Zn₂CdBeS₄ (I4̄2m) was studied in DFT (PBEsol), where its static dielectric constant ε_0 equals 9.1.
AgCuBeGeTe₄ (I4̄) was studied in DFT (PBEsol), where its ΔH_f equals -0.08 eV/atom.
Within HSE06 hybrid DFT, Ru₂MnV (P4/mmm) is found to have a lowest zone-centre optic mode frequency (negative when imaginary) of 132.4 cm-1.
Within HSE06 hybrid DFT, TaZrP (P6̄2m) is found to have a ΔH_f of -1.03 eV/atom.
YNaSSe (R3m) was studied in DFT (PBEsol), where its average volume per atom equals 23.5 Å³/atom.
FeLiI₄ (I4̄) was studied in HISS (remark: not the ground state), where its bulk modulus K equals 4 GPa.
titanium tritelluride (TiTe₃) (Cmcm) was studied in rVV10, where its average volume per atom equals 28.6 Å³/atom.
Within mBEEF, Ti₃NbTa₂C₃ (P3m1) (on the lattice of Ta2NbMo3C3) is found to have an electronic DOS in a window of about ±0.2 eV centered on the Fermi energy of 0.933 states/eV per atom.
Within GW (G0W0@r²SCAN), magnesium metastannate (MgSnO₃) (R32) is found to have a computed E_gap of 4.56 eV. When MgSnO3 (phase not stated) is measured, the optical gap is 3.38 eV (film, direct allowed, spray-deposited from 1:1 Mg:Sn solution, annealed at 500 C, Tauc plot).
ordered Mg₀.₅Zn₀.₅I (P6₃/mmc) (on the lattice of MgHgI2) was studied in HSE06 hybrid DFT, where its computed minimum direct band gap equals 2.845 eV.
Within PET-OMat-S (machine-learned potential), Ga₂AlAs₂Sb (P3m1) is found to have a bulk modulus K of 53 GPa.
Within DFT (PBEsol), In₂TlH₃F₆ (C2/m) is found to have a computed E_gap of 2.43 eV.